Simulation summary

1. Rh6Zn5P [Immm]: r²SCAN avg. Bader charge (Rh) -0.40 e, avg. Bader charge (Zn) 0.48 e, avg. Bader charge (P) 0.01 e
2. C12H21NO2 [P-1]: r2SCAN+rVV10 avg. Bader charge (C) 0.15 e, avg. Bader charge (H) 0.04 e, avg. Bader charge (O) -0.97 e, avg. Bader charge (N) -0.65 e
3. CsLiGd2O4 [Cmcm]: r²SCAN occupation n_2p per O atom 5.0, occupied O 2p band center relative to the valence band maximum -1.32 eV
4. C16H18ClN3O [P-1]: r2SCAN+rVV10 occupation n_2p per N atom 3.4, occupied N 2p band center relative to the valence band maximum -5.68 eV, occupation n_3p per Cl atom 5.1, occupied Cl 3p band center relative to the valence band maximum -3.69 eV
5. Sr5LaSe6 [C2/m]: r2SCAN+rVV10 resistivity–mean free path product along the worst axis 47.5 ×10⁻¹⁶ Ω m²
6. Ca7Sb3N2 [Cmmm]: r²SCAN reflectance at 450 nm 32 %, reflectance at 550 nm 25 %, reflectance at 633 nm 22 %, reflectance at 650 nm 22 %
7. Zr4InBiN2 [P-6m2]: r²SCAN spectral width of the hyperbolic regime 0.00 eV, mean ε2 over 800–2500 nm (interband only, no Drude term) 34
8. Ti6Fe5Ir [Cmmm]: r²SCAN occupation n_3d per Ti atom 2.9, titanium 3d band centre (filled states only, Fermi level at zero) -2.22 eV, occupation n_3d per Fe atom 6.9, iron 3d band centre (filled states only, Fermi level at zero) -1.88 eV, occupation n_5d per Ir atom 8.0, iridium 5d band centre (filled states only, Fermi level at zero) -3.85 eV
9. AgMgTe2 [Amm2]: r2SCAN+rVV10 interband ε_2 at 0.5 eV 20, interband ε_2 at 0.75 eV 14, interband ε_2 at 1 eV 7.8, interband ε_2 at 1.25 eV 9.5, interband ε_2 at 1.5 eV 9.0, interband ε_2 at 2 eV 2.4
10. TlLuGeSe3 [P2_1/m]: r2SCAN+rVV10 zz component of the Ge electric-field-gradient tensor in its principal axis system -6.61 ×10²¹ V/m², EFG asymmetry parameter η at the Ge site 0.31, absolute value of the nuclear quadrupole coupling constant of germanium 31.3 MHz, highest zero-field quadrupole resonance frequency of the Ge nuclei 5.18 MHz
11. Ca2ScNi3As4 [P-4m2]: r²SCAN interband ε_2 at 0.5 eV 48, interband ε_2 at 0.75 eV 19, interband ε_2 at 1 eV 11, interband ε_2 at 1.25 eV 10, interband ε_2 at 1.5 eV 9.6, interband ε_2 at 2 eV 11
12. AuH3SBr3 [Pc]: r2SCAN+rVV10 formation energy from the elements -0.23 eV/atom
13. LaCr3(BO3)4 [R32]: r2SCAN+U magnetic moment on the chromium atom 2.43 μB
14. LaNi2GaAs [P4/nmm]: r²SCAN interband ε_2 at 0.5 eV 75, interband ε_2 at 0.75 eV 36, interband ε_2 at 1 eV 22, interband ε_2 at 1.25 eV 15, interband ε_2 at 1.5 eV 14, interband ε_2 at 2 eV 12
15. C2H7O2N3 [P-1]: r2SCAN+rVV10 first-order pressure coefficient of the electronic gap -70.4 meV/GPa, calculated dE_g/d ln V 1.68 eV, calculated logarithmic volume derivative of the minimum direct bandgap 1.80 eV, modulus of hydrostatic compression 23.8 GPa
16. SrCaAgBi [F-43m]: r2SCAN with spin–orbit coupling r2SCAN-calculated gap including spin-orbit effects 0.05 eV